{"compound": "GaAl2In3Sb6", "space_group": "P31m", "system": "+1.5% biaxial strain parallel to (0001), zero out-of-plane strain", "method": "r²SCAN", "average nearest-neighbor distance [Å]": 2.734, "shortest bond length from Al to its first coordination sphere [Å]": 2.691, "longest Al bond length in the first coordination shell [Å]": 2.756}
{"compound": "Au3AsTe4", "space_group": "I-42m", "system": "biaxially strained by +0.75% in the (001) plane", "method": "r²SCAN", "lowest optical phonon frequency at Γ (imaginary shown as negative) [1/cm]": 23.27}